[rVV10] rhombohedral NbS₂ (No. 166): volume = 20.4 Å³/atom
[MACE-MPA-0 (machine-learned potential)] rhombohedral NiPd₇Al₈ (No. 146): shear modulus (Hill average) = 65.26 GPa, Young's modulus (Hill average) = 169.5 GPa, highest zone-centre vibration of the computed cell = 319.3 cm⁻¹, energy of mixing from PdAl and NiAl in the P213 structure = 8.330 meV/atom, Poisson's ratio (Hill average) = 0.299, longitudinal speed of sound in a polycrystal = 5.554 km/s
[DFT (r2SCAN)] Zr3W3Al2C4 (P-3m1): lattice constant a = 3.139 Å, lattice constant c = 19.32 Å
[HISS] tetragonal ordered Sr₀.₈Ca₀.₂O(1 1 0) (No. 87), film thickness 22.6 Å: calculated smallest direct gap = 3.896 eV
[hybrid DFT (HSE06)] monoclinic AgGaSTe(0 1 0) (No. 9), film thickness 4.2 Å: calculated smallest direct gap = 3.067 eV
[AM05] L12 FePd₃ (No. 221), Fe-site Al (Al_Fe), doped with 12.5% aluminum: density of states within about 0.4 eV of the Fermi level = 0.926 states/eV per atom, spin polarisation near the Fermi level = -38.95 %, net spin moment of the cell = 29.83 μB, largest spin moment on one atom = 3.307 μB
[r2SCAN+D3(BJ)] hexagonal CdIn₇Se₈ (No. 187), two solute atoms near each other: calculated widest gap near the Fermi level = 0.800 eV, calculated gap between filled and empty levels = 0.800 eV
[DFT (LDA)] monoclinic InGa₅Sb₆ (No. 3), Sb-site Sn (Sn_Sb) (next to 3 Ga and 1 In), on 1 of 12 sublattice sites: calculated gap between filled and empty levels = 0.000 eV
[DFT (r2SCAN)] orthorhombic Mn₂FePd₃Ni₆ (No. 38), neutral Mn vacancy defect (v_Mn) (next to 7 Ni and 5 Pd), 24-atom simulation cell, with respect to the elemental phases: defect formation energy = 2.46 eV
[DFT-PBEsol] RuB₂, (110)-oriented slab, t ≈ 7 Å, outermost B atoms replaced with P: work function = 5.02 eV
[BEEF-vdW] rhombohedral Fe(0001) (No. 166), film thickness 3.9 Å: work function = 5.22 eV; vs experimental value: Fe (α, Im-3m): work function = 4.5 eV (thermionic)
[DFT (r2SCAN)] monoclinic La₇RuPt₄ (No. 8), Pt-site Co (Co_Pt) (site 4 of 4), on 1 of 12 sublattice sites: density of states within about 0.4 eV of the Fermi level = 0.716 states/eV per atom
[DFT-PBEsol] AgPd5Cd2 (I4/mmm): volume = 15.8 Å³/atom
[DFT (r2SCAN)] monoclinic MgZnGa₄O₈ (No. 12): lattice constant a = 10.12 Å, lattice constant b = 5.920 Å, lattice constant c = 5.809 Å
[PBEsol+DMFT] MnCu₂Al Heusler alloy (No. 225), Al-site Si (Si_Al), doped with 12.5% silicon: largest lasting moment of a d shell in the paramagnet = 3.347 μB, largest instantaneous moment of a d shell = 3.519 μB
[DFT-PBEsol] tetragonal Er₂RuAu₃Sn₂ (No. 115): net moment = 0.67 μB/atom
[DFT (LDA)] monoclinic Rb₂ScSbTe₄ (No. 10): volume = 33.7 Å³/atom
[DFT (LDA)] Ag2CO3 (P21/m), Si substituting for C, 1 in 6 (remark: doubtful: it includes the strain energy of another functional's geometry): substitution energy = -3.11 eV
[SCAN] YbAl3B4O12 (R32), neutral Al vacancy, 40-atom cell, from the pure elements (remark: doubtful: it includes the strain energy of another functional's geometry): defect formation energy = 14.35 eV
[DFT-PBEsol] tetragonal Ti₃Ag(1 0 0) (No. 129), film thickness 7.2 Å (remark: doubtful: the cells may differ in a second way, such as a distortion that only some of them made, so their differences needn't come from the stated change): density of states within about 0.2 eV of the Fermi level = 1.171 states/eV per atom
[DFT-PBEsol] Sc2Se2Te (Immm), (100) surface, 5.9 Å film: surface energy = 0.97 J/m2
[DFT (LDA)] rhombohedral RbCl₃ (No. 166): calculated widest gap near the Fermi level = 2.397 eV, calculated gap between filled and empty levels = 2.397 eV
[DFT-PBEsol] Pt2Cu, (0001) film, about 13 Å thick: density of states within about 0.2 eV of the Fermi level = 1.036 states/eV per atom
[hybrid DFT (HSE06)] trigonal Sr₂YS₃(112̄0) (No. 164), film thickness 8.1 Å: calculated band gap = 0.00 eV